Computed values

r2SCAN predicts that the arsenic vacancy with 2 added fluorine atoms near the interface of Al$_{2}$O$_{3}$ on As-terminated GaAs(001) (0.7 Å inside the GaAs from interface 1, where its top As-terminated (001) surface meets Al$_{2}$O$_{3}$) (remark: one site in one model; a metastable level in HSE06; the same calculation in HSE06 missed its lab check) has a (0/-1) charge transition level above the VBM of GaAs of 0.47 eV.
r2SCAN gives V_O near the HfO$_{2}$/GaAs(110) interface (0.8 Å into the amorphous HfO2 from interface 1, the upper (110) face of GaAs against HfO2, at a site bonded to 1 Ga + 2 Hf) (remark: one site in one model; one charge is only metastable; a lower structure may be missing; the same calculation in HSE06 missed its lab check) a (+2/+1) charge transition level above the VBM of GaAs of -0.41 eV and a (+2/0) charge transition level above the VBM of GaAs of -0.45 eV.